DFT results

At the hybrid DFT (HSE06) level, Ga2TeSSe (space group Cc) (remark: doubtful: the cell and its end members may not have kept one structure) shows a formation energy referenced to the I41md phases of Ga₂S₂Se and Ga₂Te₂Se of -1.102 meV/atom.